## Pm-3m LaSn3(100) on P42/mnm SnO2(100)
r2SCAN+rVV10 results
shortest interatomic distance across the interface: 2.16 Å
interface dipole: -2.43 eV

## tetragonal TiAl$_{3}$(101)/wurtzite-stannite Cu$_{2}$HgSiS$_{4}$(010) interface
r2SCAN+rVV10 results
remark: this method failed a lab check: work of separation
work per unit area to separate the interface into two free surfaces: 1.65 J m⁻²

## Co(0001) on PbWO$_{4}$(101)
r2SCAN+rVV10 with HSE06 band edges results
n-SBH: 1.92 eV

## Nb$_{2}$Mo(105) (#139)
DFT-r2SCAN results
vacuum work function: 4.15 eV

## Zr on CdTe(001)
r2SCAN with HSE06 band edges results
remark: this method failed a lab check: a barrier's change between two contacts on one III–V crystal; this method failed a lab check: a barrier's change between two nitrides or other such compounds on Si or Ge
n-SBH: 0.454 eV
p-SBH: 0.789 eV

## MgCu2-type ScNi$_{2}$(100)/K2NiF4-type Ba$_{2}$ZrS$_{4}$(001) interface
r2SCAN+rVV10 results
shortest interatomic distance across the interface: 2.20 Å
interface dipole: 1.57 eV

## monolayer α-In2Se3 (tetrahedral In down) on Cd(10-10)
r2SCAN+rVV10 with HSE06 band edges results
remark: this method failed a lab check: a barrier's change between two contacts, against spectra
n-SBH: 0.162 eV
p-SBH: 1.38 eV

## zircon-type HfSiO$_{4}$(101) covered by cubic SrPd$_{2}$(110)
r2SCAN+rVV10 with HSE06 band edges results
remark: this method failed a lab check: a barrier's change between two metals on one substrate
n-SBH: 2.65 eV
p-SBH: 4.64 eV

## cubic SrS(100)/cubic BaZrO$_{3}$(100) interface, coincidence cell 2
r2SCAN+rVV10 results
work per unit area to separate the interface into two free surfaces: 0.656 J m⁻²
shortest interatomic distance across the interface: 2.66 Å
interface dipole: -0.0716 eV

## cubic Rb$_{2}$SnCl$_{6}$(111) covered by fcc Cu(110), coincidence cell 3
r2SCAN+rVV10 with HSE06 band edges results
remark: this method failed a lab check: a barrier's change between two metals on one substrate
n-SBH: 0.197 eV
p-SBH: 3.58 eV

## rhombohedral RbLaO$_{2}$(0001) with a trigonal CaI$_{2}$(0001) overlayer
r2SCAN+rVV10 with HSE06 band edges results
hole barrier from CaI$_{2}$ into RbLaO$_{2}$: -3.02 eV
electron barrier from RbLaO$_{2}$ into CaI$_{2}$: -3.49 eV

## WS$_{2}$/SnSb$_{2}$Te$_{4}$ vdW heterojunction
r2SCAN+rVV10 with HSE06 band edges results
electron barrier from SnSb$_{2}$Te$_{4}$ into WS$_{2}$: 0.650 eV